DFT results

At the r²SCAN level, a substitutional cadmium impurity at the aluminum site (site 3 of 6) in ordered AlAs₀.₇₅Sb₀.₂₅ (space group Cm, no. 8) (1/24 substitution) shows a computed width of the largest electronic gap close to EF of 1.555 eV and a computed ε(lowest unoccupied) − ε(highest occupied) of 0.000 eV.
At the GGA-PBEsol level, TlCaSbCl₆ (space group P312, no. 149) (remark: without LO-TO splitting) shows a maximum zone-center phonon frequency (no LO-TO splitting) of 243 cm⁻¹.
At the GGA-PBEsol level, a neutral tellurium vacancy in Cr₂ZnTe₄ (space group Fd3̄m, no. 227) (simulation box of 28 atoms) shows an electronic density of states near the Fermi level (within about 0.4 eV) of 0.296 states/eV per atom, a spin polarization P close to the Fermi level of 56.05 %, a net spin magnetization integrated over the cell of 25.41 μ_B and a largest on-site spin moment of 3.313 μ_B.
According to r²SCAN, the (100) facet of Zn₂MgTe₃ (space group I4̄m2, no. 119) (slab thickness = 10.9 Å) has a computed band gap Eg of 2.34 eV.